Simulation summary

Formula, System, Method, Remark, Electric quadrupole coupling constant C_Q of the O-17 nucleus [MHz]
amorphous InGaZnO4 of low density (4.75 g/cm³), "O atom (bonded to 2 In and 1 Zn; 3.93 Å from the defect) at an O vacancy holding one H (charge -1; as H on metal; the missing O was bonded to 2 In, 1 Ga and 1 Zn; nearest metals Ga at 1.7 Å, Zn at 2.6 Å, In at 2.6 Å, In at 3.0 Å and Zn at 3.4 Å)", LAK on r2SCAN geometries, "such values missed their lab check; a learned potential made the glass; it may ionize in a larger cell; metals trap two of the electrons, and in HSE06 such forms are almost never as stable as charge +1; includes a lasting rearrangement of the glass", 4.14